According to r2SCAN+rVV10, the band of the bend of OH bonded to Hf and Si (one mode per cell) at the reacting site after the step O-H* + Hf(NEt2)4 → O-Hf(NEt2)3* + HNEt2 on OH-terminated α-cristobalite SiO2(101) with 4.9 single Si-OH groups per nm² (slab model with a cell area of 1.6 nm²) (remark: such values missed their lab check in r2SCAN+rVV10; the product may have lower forms) has a harm. freq. of 908 cm-1.

At the PBEsol (partly with r2SCAN force constants) + T-matrix level, a Pb dopant on a Ga site (Pb_{Ga}) in zinc-blende gallium arsenide in F-43m (in the q = +1 charge state) (remark: not checked against measurements; the defect's scattering is probably a little low; a charged defect's resonance can depend on the cell's size; from a small supercell, whose images affect the defect strongly) shows a lowest resonance frequency in phonon scattering from the phase shifts, including broad resonances of 1.5 THz.

At the DFT-HSE06 level, a Mg–Be defect pair (Mg_{Al}–Be_{Al}) in wurtzite aluminum nitride (ground-state configuration in each charge state) (remark: not checked against measurements) shows a minimum principal component of the elastic dipole tensor for q = 0 (positive = expansive) of 2.3 eV, an intermediate eigenvalue of the elastic dipole tensor in charge state 0 (positive for lattice expansion) of 5.3 eV and a largest eigenvalue of the defect force-dipole tensor at charge 0 (positive when the defect expands the lattice) of 7.2 eV.

According to DFT-r2SCAN, an O-vacancy–2H complex near the interface of a HfO2 overlayer on Si(001) (a-HfO2 region, 6.5 Å from interface 1 (top face of Si(001) facing HfO2)) (remark: one site in one model; this method missed its lab check) has an O-H bond distance, charge state +2 of 0.981 Å, a harmonic ν(O-H) at charge state +2 of 3456 cm-1, an anharmonic O-H stretch vibration wavenumber, q = +2 of 3201 cm-1, a harmonic O-D stretching-mode wavenumber in the +2 charge state of 2516 cm-1 and an anharmonic O-D stretching frequency, charge state +2 of 2382 cm-1.

At the harmonic transition-state theory on RPBE//rev-vdW-DF2 level, IrCl(CO)3* → IrCl(CO)2* + CO* on Ir(111) precovered with 15.5 Zn atoms/nm² (periodic surface cell of 1.03 square nanometres) (remark: it may split as it lands; the barrier may be too high, as the path starts above the reactants' lowest state; the path may rise further; only an estimate, as no saddle converged; may be too fast, as any rise to the separated fragments isn't counted; further bonds break past the saddle) shows a log10 of the forward rate constant in s⁻¹ at 200 °C of 4.3, a log10 of the forward rate constant in s⁻¹ at 300 °C of 5.8 and a log10 of the forward rate constant in s⁻¹ at 400 °C of 6.8.

According to r2SCAN ΔSCF on r2SCAN+rVV10 geometries, a surface Ti atom (bonded to 9 Ti, and to C and Co of the adsorbate; 0.2 Å above the adsorbate-free surface's top heavy atom) beside the adsorbed product of the step CoCp(CO)2 → Co(C5H5)(CO)* + CO* on adsorbate-free Ti (0001) facet (adsorption density 0.84 nm⁻²) (remark: its lab check passed, but had no case like this; the product may have lower forms) has a Ti 2p3/2 binding energy (referenced to the Fermi level, calibrated to one measured line) of 453.72 eV, a Ti 2p3/2 core-level shift with respect to the substrate line of 0.00 eV, a Ti 2p3/2 core-level shift excluding final-state screening, relative to the same line of the substrate of 0.16 eV and a final-state contribution to the Ti 2p3/2 core-level shift relative to the substrate peak of -0.16 eV.

At the harmonic transition-state theory on optB88-vdW//rev-vdW-DF2 level, the dissociation of adsorbed Zn(C2H5)Cl into adsorbed Zn(C2H5) and Cl on Co(0001) (remark: the same calculation in rev-vdW-DF2 missed its lab check on barriers; no saddle, as the path falls straight to the products; a reactant or product has no intact minimum) shows a lg(k_rev/s⁻¹) at 300 °C, site-normalised, unit coverages of 3.8.

According to LAK ΔSCF on r2SCAN geometries, a Ga atom (with a share of the trapped electrons; neighbours O at 1.87, 1.88 and 2.10 Å; nearest metal Zn at 2.62 Å; 1.49 Å from the defect) at an O vacancy (charge 0; the missing O was bonded to 1 Ga and 2 Zn; nearest metals Ga at 1.5 Å, Zn at 1.6 Å, Zn at 1.8 Å, Zn at 2.9 Å and Zn at 3.8 Å) in amorphous oxide of Ga and Zn in the atomic ratio 1:1 (remark: not checked against measurements; a learned potential made the glass) has a Ga 2p BE shift vs. mean Ga BE of the defect-free film of -0.31 eV.

At the optB88-vdW//rev-vdW-DF2 level, atomic Br adsorbed on Si-terminated NbSi2(10-12) precovered with 15.6 Si per nm² (1.53 nm² cell) (remark: the same calculation in rev-vdW-DF2 missed its lab check on clean surfaces; the surface itself rearranges; the layer rearranges into a lower form than its reference; an adsorbed state may be short-lived; the layer has a lower arrangement that the search missed; the layer is metastable) shows an E_ads (negative if bound) of -3.24 eV and a shift in adsorption energy vs. the clean surface (positive if weaker) of -0.02 eV.

According to RPBE//rev-vdW-DF2, CHOH adsorbed on a Ru(0001) slab already carrying 1.3 chd per nm² (1.59 nm² cell, chd: 1,3-cyclohexadiene) (remark: the same calculation in rev-vdW-DF2 missed its lab check on clean surfaces; an adsorbed state may be short-lived; the search may have missed a lower arrangement of the layer; the clean surface's cell may differ in width) has a shift in adsorption energy vs. the clean surface (positive if weaker) of 0.08 eV.

According to rev-vdW-DF2, the reaction 2 Zr(N(CH3)2)4(g) + 3 Al(CH3)3(g) -> Zr2Al3(s) + 8 CH3NCH2(g) + 4 H2(g) + 9 CH3(g), per formula unit of Zr2Al3 (remark: this method missed its lab check, putting depositions too far uphill) has an electronic energy of reaction of 26.59 eV, a reaction free energy at 200 °C with each gas at 1 bar of 14.24 eV, a reaction free energy at 300 °C with each gas at 1 bar of 12.10 eV and a reaction free energy at 400 °C with each gas at 1 bar of 9.96 eV.

According to DFT-r2SCAN, an O vacancy near the interface of amorphous La2O3 on amorphous SiO2 (1.8 Å into the amorphous La2O3 from interface 1, at a site bonded to 4 La) (remark: one site in one model; shallow levels aren't counted; the defect moves or rebonds away from this site; a lower structure may be missing) has a stable charge state at the VBM of amorphous La2O3 of 2 e and a q at EF = E_CBM of amorphous La2O3 of 0.00 e.

At the r2SCAN molecular dynamics level, the recoil ejection of Br from the surface of (110)-oriented copper with 11.2 × 10¹⁴ bromine atoms/cm² added to its bare surface (4.446 eV Br recoil perpendicular to and away from the surface, outermost site, 2 Br–Cu surface bonds, cell area 0.72 nm², 0 K, one run) shows a change in potential energy ΔU at t = 16.46 fs of 0.51 eV, a change in potential energy ΔU at t = 35.04 fs of 1.42 eV, a change in potential energy ΔU at t = 56.96 fs of 2.21 eV, a change in potential energy ΔU at t = 78.82 fs of 2.72 eV, a change in potential energy ΔU at t = 110.67 fs of 3.11 eV and a change in potential energy ΔU at t = 152.52 fs of 3.29 eV.

According to DFT-HSE06, (V_O + H) near the interface of amorphous SiO2 with overlying monoclinic HfO2(001) (within monoclinic HfO2, 1.5 Å away from interface no. 1) (remark: one site in one model; the defect moves or rebonds away from this site; includes a wider rearrangement of the stack; this method missed its lab check) has an E(+1/-1) − Ev, m-HfO2 of 4.64 eV.

At the DFT-r2SCAN level, an O atom (bonded to 1 Ga and 3 Zn; 3.04 Å from the defect) at an O vacancy holding one H (charge -1; as H on metal; the missing O was bonded to 1 Ga and 3 Zn; nearest metals Ga at 1.8 Å, Zn at 2.1 Å, Zn at 2.2 Å, Zn at 2.8 Å and Zn at 3.2 Å) in amorphous oxide of Ga and Zn in the atomic ratio 1:2 (remark: not checked against measurements; a learned potential made the glass; metals trap two of the electrons, and in HSE06 such forms are almost never as stable as charge +1; without the cell's charged background, about 0.2 eV higher per unit of positive charge; with the core hole its sign may differ) shows an initial-state O 1s core-level binding energy shift relative to the O average in the defect-free film of 0.60 eV and an initial-state O 1s core-level shift (CLS) from the same atom's binding energy in the pristine structure of 0.20 eV.

At the rev-vdW-DF2 level, solid Cu(C8H23Si3)(C11H20N2) (C8H23Si3 has SMILES CC[Si-]([Si](C)(C)C)[Si](C)(C)C, C11H20N2 has SMILES CC(C)(C)n1[c-][n+](C(C)(C)C)cc1) (molecular solid, P-1, 2 f.u. per primitive cell) shows a mass density of 1.165 g/cc and a lowest zone-center optical phonon frequency of 21 cm-1.